Computed values

1. silicon (Si), complex of the iron interstitial and a substitutional gallium atom, charge +1, spin 2, about Cs symmetry, nucleus: Si with 3 Si at 2.35 to 2.37 Å, 1 Ga at 2.44 Å and 1 Fe at 2.81 Å, 2.81 Å from the atom with the most spin: hybrid DFT (HSE06) net unpaired spin inside the atomic Voronoi polyhedron 0.024 electrons, integrated s spin density inside the atomic PAW sphere 0.004 electrons, N_p↑ − N_p↓ in the atom's PAW sphere 0.009 electrons, atomic d spin population ρ_d (PAW sphere) 0.001 electrons